According to r2SCAN+rVV10 with HSE06 band edges, hexagonal Re(101̄0)/scheelite CaWO₄(001) (remark: this method failed a lab check: a barrier's change between two metals on one substrate) has an electron barrier of 1.34 eV and a hole barrier of 4.24 eV.

According to HSE06 with spin-orbit coupling where it matters, averaged at 300 K, triclinic CaAs₂P in P1̄ has a mean hole mass in HSE06 of 0.34 mₑ.

At the r2SCAN+rVV10 with HSE06 band edges level, fcc Cu(111)/trigonal CaMg₂As₂(0001) (remark: this method failed a lab check: a barrier's change between two metals on one substrate) shows an electron barrier of 0.979 eV and a hole barrier of 0.863 eV.

According to r2SCAN+rVV10, a TaN(101̄0) [P6̄m2]/trigonal Nd₂O₂Se(0001) stack (remark: this method failed a lab check: work of separation) has a work of separation of 0.796 J/m².

According to DFT-r2SCAN, an orthorhombic MnFeGa(201) slab in Pnma has a work function of 4.10 eV.

According to r2SCAN+rVV10, a hexagonal Ta₄AlC₃(0001)/trigonal Ta₂C(0001) stack has a work of separation of 6.43 J/m², a shortest distance across of 3.02 Å and a contact potential of -0.108 eV.

According to HSE06 + spin-orbit coupling, the junction between Al₀.₉₃₇₅Ga₀.₀₆₂₅As₀.₅₆₂₅P₀.₄₃₇₅ and GaAs, (110) orientation, at the in-plane lattice constant of GaAs has an electron barrier from the first layer into the second of 0.0101 eV, a hole barrier from the first layer into the second of -0.697 eV, a calculated first layer's gap of 1.99 eV and a calculated second layer's gap of 1.30 eV.

According to HSE06 + spin-orbit coupling, the junction between AlN and InₓAl₁₋ₓN (x = 0.0625), (0001) orientation, at the in-plane lattice constant of AlN has an electron barrier from the first layer into the second of -0.503 eV, a calculated first layer's gap of 5.64 eV and a calculated second layer's gap of 4.97 eV.